Computed values

1. amorphous Si:H at 10 at.% H concentration (cell composition H₁₂Si₁₀₈), reaction Si-H + H2 → Si-H + H2 of one molecule with one Si-H bond, at one 1.49 Å bond picked as typical, with the attacked Si bonded to 1 H and 3 Si, and the leaving H to 1 Si, with the molecule beside it, before it reacts: r2SCAN+rVV10 (remark: a learned potential made the glass) Si–H distance for the scissile bond (attacked to departing atom) 1.49 angstrom, Si–H attack distance (target atom to the attacking atom of the molecule) 3.31 angstrom, internuclear distance r between the attacking and transferred H atoms of the molecule 0.75 angstrom, d(H_leaving–H_transferred) 2.04 angstrom
2. amorphous silicon nitride with 20 at.% incorporated H (SiN:H, simulated as Si₄₄N₆₂H₂₆), reaction Si-H + H2S → Si-SH + H2 of one molecule with one Si-H bond, at one 1.47 Å bond picked for a low transition state, with the attacked Si bonded to 1 H and 3 N, and the leaving H to 1 Si, with the molecule beside it, before it reacts: r2SCAN+rVV10 (remark: the glass is a bond-switching model) Si–H distance for the scissile bond (attacked to departing atom) 1.47 angstrom, r(Si_attacked–S_molecule) 4.40 angstrom, d(S_molecule–H_transferred) 1.35 angstrom, d(H_leaving–H_transferred) 2.70 angstrom